Simulation summary

compound & case & theory & remark & log10 of the net rate per site in s⁻¹ at 150 °C, ignoring competing reactions & log10 of the net rate per site in s⁻¹ at 250 °C, ignoring competing reactions & log10 of the net rate per site in s⁻¹ at 350 °C, ignoring competing reactions \\
\hline
amorphous SiO2 with 4.1 OH per nm² & reaction [C5H9O2]* + Ru(tmm)(CO)3 → [C5H9O2]Ru(tmm)(CO)2* + CO (Ru(tmm)(CO)3 = tricarbonyl(trimethylenemethane)ruthenium) at a full inhibitor layer of pivalic acid (bound by tBuCOOH + OH* → C5H9O2* + H2O; 2.8 per nm²), 1.45 nm² cell, gas at 10 Pa & transition-state theory on optB88-vdW//r2SCAN+rVV10 & not checked against measurements; an unconfirmed saddle; one patch of a glass that a learned potential made; the slab has a lower form; with estimated vibrations & -15.8 & -13.1 & -11.3 \\